Simulation summary

transition-state theory on r2SCAN+rVV10 with PBEsol's prefactor gives a single Cu adatom on Cu(100) with Ru in a quarter of its top layer (remark: not checked against measurements; the slab's magnetism may be an artefact; the added element's arrangement is assumed) a hopping rate per path in the easiest direction at 25 °C of 500 s⁻¹, a hopping rate per path in the easiest direction at 100 °C of 47000 s⁻¹, a hopping rate per path in the easiest direction at 250 °C of 8.5e+06 s⁻¹ and a hopping rate per path in the easiest direction at 400 °C of 1.5e+08 s⁻¹. transition-state theory on RPBE with PBEsol's prefactor predicts that one adsorbed rhodium atom on the (110) surface of Rh (remark: the same calculation in r2SCAN+rVV10 missed its lab check on barriers; functionals disagree on its spin) has a hopping rate per path in the easiest direction at 25 °C of 7200 s⁻¹, a hopping rate per path in the easiest direction at 100 °C of 330000 s⁻¹, a hopping rate per path in the easiest direction at 250 °C of 2.6e+07 s⁻¹ and a hopping rate per path in the easiest direction at 400 °C of 3e+08 s⁻¹. transition-state theory on PBEsol with r2SCAN+rVV10's prefactor gives one adsorbed Ir atom on a (110)-oriented W substrate compressed by 3% along both in-plane directions (remark: not checked against measurements) a hopping rate per path in the easiest direction at 25 °C of 8.9e-05 s⁻¹, a hopping rate per path in the easiest direction at 100 °C of 0.16 s⁻¹, a hopping rate per path in the easiest direction at 250 °C of 800 s⁻¹ and a hopping rate per path in the easiest direction at 400 °C of 91000 s⁻¹. transition-state theory on PBEsol gives a single Cu adatom on the Ru(0001) surface whose outermost layer is one-quarter Ag (remark: not checked against measurements; the added element's arrangement is assumed) a hopping rate per path in the easiest direction at 25 °C of 14000 s⁻¹, a hopping rate per path in the easiest direction at 100 °C of 630000 s⁻¹, a hopping rate per path in the easiest direction at 250 °C of 4.7e+07 s⁻¹ and a hopping rate per path in the easiest direction at 400 °C of 5.2e+08 s⁻¹.